Computed values

Formula; Space group; Method; Density of states within about 0.2 eV of the Fermi energy [states/eV per atom]
rhombohedral Sn3ZnS4; #166; r2SCAN+SOC; 0.071
tetragonal Ba2Al2P2O; #139; BLYP; 0.322